Simulation summary

Task: estimate the r²SCAN result for Sr6Ru3O14 (space group P3).
Answer: net moment 0.00 μB/atom

Q: What does r²SCAN give for Zr3Lu4O12 (space group P1)?
A: The nearest neighbours (Zr–O) is 2.06 Å and the nearest neighbours (Lu–O) is 2.16 Å.